Simulation summary

Cl at the asymmetric 52.2° grain boundary (3 -4 0)/(2 -11 10) (Σ75) in bcc Mo, lowest arrangement found, 2.69 solute atoms per nm² / RPBE (remark: not checked against measurements; the solute changed the boundary's structure) / segregation energy per solute, mean, from its most favourable site in bulk Mo (negative if bound) -2.85 eV